Compound & Symmetry & Theory & Result & measured \\
\hline
calcite calcium carbonate & R-3c & r2SCAN & E_form -2.4 eV/atom & formation enthalpy = -1207 kJ/mol (trigonal) \\
surface with H–Si(O)–S–Si–Cl dimers subjected to +2% strain & - & VASP (PBE, half hole) & ΔE_B(Si 2p) of the right atom 1.32 eV & - \\
LaBiO₃ & P4/nmm & HSE06 & calculated min. direct gap 1.41 eV & - \\
(001)-oriented Ge₂OS surface & P2₁ & band alignment in G0W0 (on r²SCAN's bands) & quasiparticle ionisation energy (IE) from G_0W_0 5.84 eV; G0W0 electron affinity of the most stable surface 3.26 eV & - \\